DFT results

Compound, System, Method, Remark, Result
"Ge(100)-(2×1) with coadsorbed OH and H (one pair per dimer, all OH along one edge of the dimer row)", "band of the bend of GeH bonded to three Ge (2 modes per cell) at the reacting site after the step O-H* + MoO2Cl2 → O-MoO2Cl* + HCl, lateral cell size 1.3 nm²", r2SCAN+rVV10, "not checked against measurements; this method's intensities are noisy on Si and Ge, and weak ones by twofold or more; the product may have lower forms", "infrared intensity (per cell, field normal to the surface) 0.3 km/mol"
single water molecule incorporated molecularly or as two hydroxyl groups in amorphous indium gallium zinc oxide (In:Ga:Zn = 1:2:1), "at a site beside a void where it rests at charge 0 as two hydroxyls, with O bonded to Ga at 1.83 Å, In at 2.09 Å, and O bonded to In at 2.13 Å, In at 2.28 Å", r2SCAN, "a learned potential made the glass; not checked against measurements, and a related check on crystals missed; one site in one model", energy as two hydroxyls less that as the whole molecule -0.74 eV
W adatom on freestanding O-doped divacancy graphene with 4 O atoms substituted at the vacancy edge, -, RPBE on r2SCAN+rVV10 geometries, the same calculation in r2SCAN+rVV10 missed its lab check; a lower state that displaces an atom of the sheet isn't counted, "binding energy (at its deepest site, against the free atom, positive if bound) 3.18 eV; energy relative to an adatom on the pristine sheet (at its deepest site) -3.12 eV"
amorphous oxide of In and Zn in the atomic ratio 1:5, "Zn atom (bonded to 4 O; 2.90 Å from the defect) at interstitial H (charge +1; as a hydroxyl; nearest metals Zn at 2.5 Å, Zn at 2.5 Å, Zn at 2.5 Å, Zn at 2.6 Å and Zn at 2.7 Å)", LAK on r2SCAN geometries, "such values missed their lab check; a learned potential made the glass; the sign means little, as η is near 1", quadrupole coupling C_Q of ⁶⁷Zn -18.0 MHz
low-density non-crystalline InGaZnO4 (mass density 4.75 g/cm³), "O atom (bonded to 1 In and 3 Zn; 3.28 Å from the defect) at interstitial H (charge +1; as a hydroxyl; nearest metals In at 2.6 Å, In at 2.6 Å, Ga at 2.8 Å, Zn at 3.4 Å and In at 3.5 Å)", HSE06 on r2SCAN geometries, such values missed their lab check; a learned potential made the glass, quadrupole coupling C_Q of ¹⁷O 2.38 MHz
the reaction Ti(N(CH3)2)Cl* → Ti(N(CH3)2)* + Cl* on Al-terminated Al3Ti(110), -, harmonic transition-state theory on optB88-vdW//rev-vdW-DF2, the same calculation in rev-vdW-DF2 missed its lab check on barriers; the program warned about an electronic state, "log10 of the forward rate constant in s⁻¹ (200 °C) 2.8; log10 of the forward rate constant in s⁻¹ (300 °C) 4.6; log10 of the forward rate constant in s⁻¹ (400 °C) 5.9; log10 of the backward rate constant in s⁻¹ (300 °C, per site at unit coverages) 13.1"
N migration (outward) at IrSi(011) (Si termination), "axes b < a < c, 1.3 N atoms/nm², from its most stable site 2.15 to 4.3 Å deep to that up to 2.15 Å deep", RPBE on rescaled rev-vdW-DF2 geometries, "not checked against measurements; a whole plane shifted sideways, so it may depend on the slab's size", overall barrier (without zero-point energy) 1.27 eV
the gas-phase reaction Al(OMe)3 → Al(OMe)2 + OMe, -, PBE0-D3(BJ), not checked against measurements, bond dissociation enthalpy at 298 K 444.9 kJ/mol; reaction entropy at 298 K and 1 bar 179 J/(mol K)